Computed values

Within r²SCAN+rVV10, polar orthorhombic (Pca21) HfO2 with Al on 12.5% of the cation sites and compensating vacancies on 3.12% of the O sites, with the dopants filling adjacent cation planes in turn, normal to the polar phase's b axis (stress-free, Hf28Al4O62 cell, uniform polarization reversal with oxygen crossing the cation planes, through Pbcm) is found to have an average displacement of the anions with respect to the cations of 0.773 angstrom and a path-averaged Z* per anion of -2.03 e.
Within r²SCAN+rVV10, wurtzite GaN with Ca on 25% of the cation sites and Zr on 25% of the cation sites (stress-free, one quasi-random Ga24Ca12Zr12N48 cell, uniform polarization reversal through the layered hexagonal structure) is found to have an average displacement of the anions with respect to the cations of 1.051 angstrom and a path-averaged Z* per anion of -3.11 e.
Within r²SCAN+rVV10, polar Pca2₁ HfO2 with cation-site Sc and anion-site F fractions of 12.5% and 6.25% respectively (stress-free, one quasi-random Hf28Sc4O60F4 cell, uniform polarization reversal through the tetragonal structure) (remark: the tetragonal structure is distorted) is found to have an average displacement of the anions with respect to the cations of 0.564 angstrom and a path-averaged Z* per anion of -1.81 e.
Within r²SCAN+rVV10, polar Pca2₁ HfO2 containing Ba on 3.12% of cation sites together with compensating O-site vacancies on 1.56% of O sites ((001) film at +2% biaxial strain, one quasi-random Hf31BaO63 cell, uniform polarization reversal through the tetragonal structure) (remark: the tetragonal structure is no minimum here, so the path may pass by others) is found to have an average displacement of the anions with respect to the cations of 0.484 angstrom and a path-averaged Z* per anion of -1.86 e.
polar Pca2₁ ZrO2 containing Gd on 6.25% of cation sites together with compensating O-site vacancies on 1.56% of O sites ((001) film at -1% biaxial strain, one quasi-random Zr30Gd2O63 cell, uniform polarization reversal with oxygen crossing the cation planes, through Pbcm) was studied in r²SCAN+rVV10, where its average displacement of the anions with respect to the cations equals 0.738 angstrom and its path-averaged Z* per anion equals -1.98 e.
Within r²SCAN+rVV10, polar Pca2₁ ZrO2 containing Y on 6.25% of cation sites together with compensating O-site vacancies on 1.56% of O sites ((111) film at -1% biaxial strain, one quasi-random Zr30Y2O63 cell, uniform polarization reversal with the polar and spacer layers swapping roles) is found to have an average displacement of the anions with respect to the cations of 0.542 angstrom and a path-averaged Z* per anion of -1.98 e.
Within r²SCAN+rVV10, polar orthorhombic (Pca21) ZrO2 with Co on 3.12% of the cation sites and compensating vacancies on 1.56% of the O sites (stress-free, one quasi-random Zr31CoO63 cell, uniform polarization reversal through the tetragonal structure) is found to have an average displacement of the anions with respect to the cations of 0.537 angstrom and a path-averaged Z* per anion of -1.97 e.
wurtzite GaN with Lu on 8.33% of the cation sites (stress-free, one quasi-random Ga44Lu4N48 cell, uniform polarization reversal through the layered hexagonal structure) was studied in r²SCAN+rVV10, where its average displacement of the anions with respect to the cations equals 1.262 angstrom and its path-averaged Z* per anion equals -2.98 e.
polar orthorhombic (Pca21) Hf0.5Zr0.5O2 with Y on 12.5% of the cation sites and Ta on 12.5% of the cation sites (stress-free, one quasi-random Hf12Zr12Y4Ta4O64 cell, uniform polarization reversal with oxygen crossing the cation planes, through Pbcm) was studied in r²SCAN+rVV10, where its average displacement of the anions with respect to the cations equals 0.703 angstrom and its path-averaged Z* per anion equals -2.03 e.
polar orthorhombic (Pca21) ZrO2 with Ce on 6.25% of the cation sites ((001) film at 0% biaxial strain, one quasi-random Zr30Ce2O64 cell, uniform polarization reversal with oxygen crossing the cation planes, through Pbcm) was studied in r²SCAN+rVV10, where its average displacement of the anions with respect to the cations equals 0.722 angstrom and its path-averaged Z* per anion equals -2.03 e.
Within r²SCAN+rVV10, polar orthorhombic (Pca21) Hf0.5Zr0.5O2 with Lu on 12.5% of the cation sites and Ta on 12.5% of the cation sites (stress-free, one quasi-random Hf12Zr12Lu4Ta4O64 cell, uniform polarization reversal with oxygen crossing the cation planes, through Pbcm) is found to have an average displacement of the anions with respect to the cations of 0.693 angstrom and a path-averaged Z* per anion of -2.03 e.
Within r²SCAN+rVV10, Nd-doped wurtzite GaN with Nd on 4.17% of cation sites (stress-free, one quasi-random Ga46Nd2N48 cell, uniform polarization reversal through the layered hexagonal structure) is found to have an average displacement of the anions with respect to the cations of 1.279 angstrom and a path-averaged Z* per anion of -2.97 e.
Within r²SCAN+rVV10, polar Pca2₁ Hf0.5Zr0.5O2 containing Sc on 6.25% of cation sites together with compensating O-site vacancies on 1.56% of O sites ((001) film at +1% biaxial strain, one quasi-random Hf15Zr15Sc2O63 cell, uniform polarization reversal through the tetragonal structure) is found to have an average displacement of the anions with respect to the cations of 0.526 angstrom and a path-averaged Z* per anion of -1.92 e.
w-AlN with 16.7% La on the cation sublattice, ordered as complete columns parallel to c (stress-free, Al40La8N48 cell, uniform polarization reversal through the layered hexagonal structure) was studied in r²SCAN+rVV10, where its average displacement of the anions with respect to the cations equals 1.214 angstrom and its path-averaged Z* per anion equals -2.94 e.
Within r²SCAN+rVV10, polar Pca2₁ ZrO2 containing Ca on 3.12% of cation sites together with compensating O-site vacancies on 1.56% of O sites ((001) film at 0% biaxial strain, one quasi-random Zr31CaO63 cell, uniform polarization reversal through the tetragonal structure) is found to have an average displacement of the anions with respect to the cations of 0.531 angstrom and a path-averaged Z* per anion of -1.98 e.
Within r²SCAN+rVV10, polar orthorhombic (Pca21) HfO2 with Si on 6.25% of the cation sites ((001) film at -3% biaxial strain, one quasi-random Hf30Si2O64 cell, uniform polarization reversal through the tetragonal structure) (remark: the tetragonal structure is distorted) is found to have an average displacement of the anions with respect to the cations of 0.563 angstrom and a path-averaged Z* per anion of -2.01 e.